{"compound": "La2Pd4GeSi3", "space_group": "P-4m2", "method": "r2SCAN", "unscreened plasma frequency [eV]": 4.65, "root mean square (RMS) electron velocity on the Fermi surface [×10⁵ m/s]": 5.54, "λ × ρ0 [×10⁻¹⁶ Ω m²]": 13.2, "ωp,min [eV]": 2.83, "maximum plasma energy ħω_p [eV]": 5.34, "resistivity × MFP along the best axis [×10⁻¹⁶ Ω m²]": 10.2}
{"compound": "ordered AgTe0.5Se1.5", "space_group": "Cc", "method": "HSE06", "theoretical band gap [eV]": 0.18}
{"compound": "Mg6MnO8", "space_group": "Fm-3m", "method": "r2SCAN+U", "asymptotic Curie temperature [K]": -13}
{"compound": "TaFeCoNi", "space_group": "Pmmm", "method": "r2SCAN", "optical reflectivity R at 450 nm [%]": 60, "optical reflectivity R at 550 nm [%]": 63, "optical reflectivity R at 633 nm [%]": 59, "optical reflectivity R at 650 nm [%]": 59}
{"compound": "La2Pd4InGa3", "space_group": "P-4m2", "method": "r2SCAN", "remark": "metallic, and in good metals electrons carry most of the heat", "B/G": 6.41, "longitudinal sound velocity [km/s]": 3.85, "shear wave velocity [km/s]": 1.38, "average sound velocity [km/s]": 1.57, "Debye temperature [K]": 171, "minimum phonon thermal conductivity [W/mK]": 0.49}
{"compound": "CsNpTaO6", "space_group": "Imma", "method": "r2SCAN", "abs(m_spin) on Np (SOC) [Bohr magnetons]": 0.94}
{"compound": "Cs3Au2F", "space_group": "Cmcm", "method": "r2SCAN", "valence-band separation Ev1 − Ev2 [eV]": 0.46}
{"compound": "La3In4", "space_group": "Cmcm", "method": "r2SCAN", "number of electrons in occupied 5d states per La atom": 2.0, "normalized first moment of the occupied La 5d projected density of states about EF [eV]": -1.39, "number of electrons in occupied 4f states per La atom": 0.1, "normalized first moment of the occupied La 4f projected density of states about EF [eV]": -0.92, "number of electrons in occupied 5s states per In atom": 1.1, "normalized first moment of the occupied In 5s projected density of states about EF [eV]": -5.50}
{"compound": "TaNb2W5", "space_group": "I4/mmm", "method": "r2SCAN", "remark": "metallic, and in good metals electrons carry most of the heat", "electronic contribution to the thermal conductivity at room temperature (Wiedemann–Franz law) [W/mK]": 180, "B/G": 2.58, "longitudinal sound velocity [km/s]": 5.01, "shear wave velocity [km/s]": 2.53, "average sound velocity [km/s]": 2.83, "Debye temperature [K]": 331, "minimum phonon thermal conductivity [W/mK]": 0.86}
{"compound": "Ba2InGa4Ge3", "space_group": "P-4m2", "method": "r2SCAN", "optical reflectivity R at 450 nm [%]": 61, "optical reflectivity R at 550 nm [%]": 58, "optical reflectivity R at 633 nm [%]": 56, "optical reflectivity R at 650 nm [%]": 57}
{"compound": "Mn7(HPO4)4(PO4)2", "space_group": "P-1", "method": "r2SCAN+U", "effective valence band density of states (300 K) [cm⁻³]": 3.6e+20, "energy offset ΔE to the next same-spin valence band [eV]": 0.23, "ΔE to VB top of opposite spin [eV]": 0.13}
{"compound": "HfPd6Bi", "space_group": "P4/mmm", "method": "r2SCAN", "Fermi-level DOS including spin-orbit effects [per eV per atom]": 0.38}